Calculated properties

At the r2SCAN level, YPtAl₄Ge₂ in R3̄m shows a bulk modulus of 96 GPa.

At the r2SCAN level, Mg₆RhIn in R3̄m shows a DOS(E_F) of 0.35 per eV per atom.

At the r2SCAN level, ZrNi6Zn5 in P2/m shows an optical absorption per unit volume of a small spherical particle in water between 400 and 700 nm of 15 μm²/μm³ and an optical absorption per unit volume of a small spherical particle in water between 700 and 1350 nm of 4.9 μm²/μm³.

At the r2SCAN level, Rb₂Na₂BaF₇ in C2/m shows a shortest Na–F distance of 2.16 angstrom, a first-neighbor distance r(F–F) of 2.29 angstrom, a shortest Ba–F distance of 2.64 angstrom and a shortest Rb–F distance of 2.71 angstrom.

At the r2SCAN level, LaMgNiAl in Cmc2₁ shows an E_form of -0.40 eV/atom.

At the r2SCAN level, Ni₅Zn₂AlB₂ in P4/mbm shows a (ρλ)_max (worst transport axis) of 19.2 ×10⁻¹⁶ Ω m².

At the r²SCAN+rVV10 level, Cs2KTlBi2 in Ibam shows a magnitude of e²qQ/h at the Bi site of 762 MHz and a highest Bi NQR frequency of 127 MHz.

At the r2SCAN level, Y₄AgZn₃ in R3̄m shows a partial DOS of Y 4d states at E_F per eV and Y atom of 1.09, a partial DOS of Ag 4d states at E_F per eV and Ag atom of 0.067 and a partial DOS of Zn 3d states at E_F per eV and Zn atom of 0.017.

At the r2SCAN level, Mg2IrAl in P63/mmc shows a bandwidth of hyperbolic dispersion of 0.00 eV and an absorptive part ε_2 of the interband dielectric function averaged from 800 to 2500 nm of 23.

According to r²SCAN+U, SrTiVO₅ in C2/c has a magnetic moment of 0.12 Bohr magnetons per atom.

At the r²SCAN+rVV10 level, Ba₄AuI₂Br in P2/m shows a magnetic moment of 0.00 Bohr magnetons per atom.

At the r²SCAN+rVV10 level, RbCaSbBr₆ in P312 shows a mean Bader basin volume V_Bader of Rb of 29.6 Å^3, a mean Bader basin volume V_Bader of Ca of 13.8 Å^3, a mean Bader basin volume V_Bader of Sb of 20.5 Å^3 and a mean Bader basin volume V_Bader of Br of 43.5 Å^3.

According to r2SCAN, ErRhSi in Pnma has an optical dielectric constant (real part, 633 nm) of 5.5 and an optical dielectric constant (imaginary part, 633 nm) of 13.

According to r2SCAN, La2Ga2Al in C2/m has an E_form of -0.66 eV/atom.

At the r2SCAN level, Sr₂RuH₆ in Fm3̄m shows a Ru 4d orbital occupancy per atom of 7.7, a DOS-weighted average of E − E_VBM over occupied Ru 4d states of -0.89 eV, a H 1s orbital occupancy per atom of 1.4 and a DOS-weighted average of E − E_VBM over occupied H 1s states of -2.80 eV.

According to r²SCAN+rVV10, KBa₂AsO in P4/mmm has a conduction-band effective mass of 0.26 m_e.